- Hf3Pt3Sb4 in I-43d: r2SCAN meta-GGA compression modulus 142 GPa
- Y4GaTe3 in Cmcm: r2SCAN meta-GGA compression modulus 63 GPa
- TiPtSi in F-43m: DFT (PBEsol) compression modulus 180 GPa
- Sc9Al in P-6m2: r2SCAN meta-GGA compression modulus 59 GPa
- beryllium orthosilicate in P-1: r2SCAN meta-GGA compression modulus 185 GPa; vs experiment: Be2SiO4 (phenakite, R-3): bulk modulus 201 GPa (high-pressure diffraction)
- Li2Sr3B26 in Cmmm: r2SCAN meta-GGA compression modulus 153 GPa
- KBaScWO6 in P4/nmm: r2SCAN meta-GGA compression modulus 156 GPa
- CuGa2(SeO3)4 in P2_1/c: r2SCAN+U+rVV10 compression modulus 31 GPa
- TaPd2Pt in I4/mmm: DFT-LDA compression modulus 275 GPa
- Li2MnSnO4 in P41: r2SCAN+U compression modulus 95 GPa
- Ti5Pd25Te8 in I4/m: DFT (PBEsol) compression modulus 52 GPa
- SrCuAs in P6_3/mmc: r2SCAN meta-GGA compression modulus 64 GPa
- ordered Zr0.75Ti0.25C in R-3m: r2SCAN meta-GGA compression modulus 235 GPa
- Cs8Ta5V3N16 in P-43m: r2SCAN meta-GGA compression modulus 94 GPa
- CaY8Bi7Te24 in R3m: r2SCAN meta-GGA compression modulus 18 GPa
- Ge5SiAs4 in C2/m: r2SCAN meta-GGA compression modulus 25 GPa
- Ga2AlP3HCl in C2/m: r2SCAN+rVV10 compression modulus 37 GPa
- Sr2RuO5 in Pnma: r2SCAN meta-GGA compression modulus 100 GPa
- GdAg7ZnSn3Te4Se8 in P1: r2SCAN+rVV10 compression modulus 35 GPa
- Cu5Al5GeO12 in Pm: r2SCAN+U+rVV10 compression modulus 131 GPa
- LiBa7Ir8F48 in P1: r2SCAN meta-GGA compression modulus 38 GPa
- Hg11TcTe4S8 in P1: r2SCAN+rVV10 compression modulus 52 GPa
- Mn2AuTe6 in P21/c: r2SCAN meta-GGA compression modulus 44 GPa
- Ba23Pb(BO3)8P8 in P3m1: r2SCAN meta-GGA compression modulus 48 GPa
- Cs2Cu2TiSnO6 in P2/c: r2SCAN+rVV10 compression modulus 36 GPa
- ThPdSn in Pnma: DFT-LDA compression modulus 121 GPa
- ReSiB in I4mm: r2SCAN meta-GGA compression modulus 285 GPa
- ScZr2PS4 in R-3m: r2SCAN meta-GGA compression modulus 39 GPa
- Cs2Hf2O5 in C2/m: r2SCAN meta-GGA compression modulus 61 GPa
- stannic sulfide in Fd-3m: r2SCAN+rVV10 compression modulus 47 GPa; vs experiment: SnS2 (P-3m1): bulk modulus 27.9 GPa
- ordered In0.75Ga0.25N in Cm: r2SCAN+rVV10 compression modulus 153 GPa
- GeV2O7 in P-42_1m: r2SCAN meta-GGA compression modulus 38 GPa